Within PET-OMat-S (machine-learned potential), ordered Sn0.3Si0.7 (space group R3m, no. 160) is found to have an E_f of 0.15 eV atom⁻¹.

Within vdW-DF-cx, TiMg2SiO6 (space group Cm, no. 8) (remark: doubtful: it includes the strain energy of another functional's geometry) is found to have an E_f of -2.93 eV atom⁻¹.